B₃CoLaO₇ in Cmme, at a temperature of 300 K / r2SCAN+U / lattice component of thermal conductivity (κ_l): 9.8 W/(m K) / monoisotopic lattice thermal conductivity: 9.9 W/(m K) / κ_lat (grain size 100 nm): 6.5 W/(m K) / thermal diffusivity of the lattice: 3.8 mm²/s / ρc_v: 2.61 MJ/(m³ K) / anharmonic phonon linewidth as a percentage of phonon frequency (weighted by heat capacity): 1.2
Bi₂CdSr in I4/mmm, free carriers (electrons) / r2SCAN + SOC (remark: The undoped crystal's own electrons and holes change the coefficient by 10 μV/K or more up to 10²⁰ per cm³ at 300 K, up to 10²⁰ at 600 K and up to 10²¹ at 900 K, and the second set's often at heavier doping and lower temperature too. Those values hang on the overlap, and on giving electrons and holes the same relaxation time. r2SCAN can close a real gap. HSE06 gives these bands no gap) / peak thermoelectric power factor per relaxation time at 300 K: 71 ×10¹⁰ W/(m K² s) / peak thermoelectric power factor per relaxation time at 600 K: 91 ×10¹⁰ W/(m K² s) / peak thermoelectric power factor per relaxation time at 900 K: 86 ×10¹⁰ W/(m K² s)